CaPb3 in Pm-3m, (100) surface, ending in 2 Pb over CaPb
functional: DFT (r2SCAN)
work function: 4.00 eV

sinoite (Si₂ON₂), arsenic replacing nitrogen
functional: r2SCAN with HSE06 band edges
remark: further charges may be stable
zero phonon line (hole capture at charge -2): 5.10 eV
relaxation energy (hole capture at charge -2): 2.19 eV
emission peak if radiative (hole capture at charge -2): 2.91 eV
emission width at 300 K (hole capture at charge -2): 0.85 eV

hexagonal La₂O₃, complex formed by yttrium replacing lanthanum and germanium replacing lanthanum
functional: hybrid DFT (HSE06)
remark: the host may rearrange around Ge_La–Y_La(-3); a level of Y_La(-1) may be missing
binding energy (positive if they attract) (Fermi level at the conduction band's bottom): -0.04 eV

BaSb₂Se₄ in P2₁/c, selenium self-interstitial, in the growth limit that most favours this defect
functional: r2SCAN+rVV10 with HSE06 band edges
remark: further charges may be stable
formation energy with Fermi level in mid gap: 0.99 eV

BAs in F-43m, Cr migration by the interstitial mechanism, zinc-blende, charge +1, unpaired electrons: 5
functional: hybrid DFT (HSE06)
migration barrier (in all three dimensions): 1.69 eV

Li2TaO3 in Immm, (001) surface, ending in Li over O
functional: DFT (r2SCAN)
tensile surface stress averaged over directions: -0.6 N/m

Cd3BeS4 in I-42m, Li on Cd's site, site 2a at 0 0 0
functional: hybrid DFT (HSE06)
transition level above valence band (+1/-1): 0.47 eV
transition level below conduction band (+1/-1): 2.24 eV

(101̄)-oriented Bi₂InCrO₆ surface in P2₁/c, top layer 2 O, then O, Bi₂InCr, O, 2 O and O
functional: r2SCAN+U
tensile surface stress averaged over directions: 0.2 N/m

MgVO3 in Cmcm, neutral Mg vacancy, Mg-rich
functional: r2SCAN+U
change of net moment: 0.0 μB

Sr3AlSb3 in Cmce, interstitial Sr
functional: r2SCAN+rVV10 with HSE06 band edges
remark: further charges may be stable
unpaired electrons (charge +2): 0.00
unpaired electrons (charge +1): 1

(211)-oriented CaFe₃Ti₄O₁₂ surface in Im3̄, top layer O, then O and O, from the bulk band edges
functional: hybrid DFT (HSE06)
electron affinity: 4.29 eV

Ag2HgGeS4 in I-42m, S vacancy
functional: r2SCAN with HSE06 band edges
zero phonon line (hole capture at charge +1): 0.99 eV
relaxation energy (hole capture at charge +1): 0.49 eV
mean phonon energy (hole capture at charge +1): 18 meV
lower bound on the Huang Rhys factor (hole capture at charge +1): 27.7
classical barrier to nonradiative capture (hole capture at charge +1): 0.13 eV
emission peak if radiative (hole capture at charge +1): 0.50 eV

(112̄0)-oriented GdCuO₂ surface in R3̄m, top layer GdCuO₂, then GdCuO₂
functional: DFT (r2SCAN)
outer atoms move out from slab middle (O): -0.13 Å
outer atoms move out from slab middle (Cu): -0.19 Å
outer atoms move out from slab middle (Gd): -0.18 Å

Cr2XeF10 in P-1, (100) surface, ending in F over XeF
functional: r2SCAN+U+rVV10
outer atoms move out from slab middle (F): -0.07 Å

Y₂O₃ in Ia3̄, interstitial hydrogen diffusion, bixbyite, singly negative
functional: hybrid DFT (HSE06)
remark: The lowest form's or the saddle's largest moves, in the smaller cell and then in HSE06, add up to over 0.8 Å, so HSE06's value is less sure
migration barrier (in all three dimensions): 1.61 eV

(111)-oriented A15 Nb₃Al surface, top layer Al, then 3 Nb
functional: DFT (r2SCAN)
work function: 3.98 eV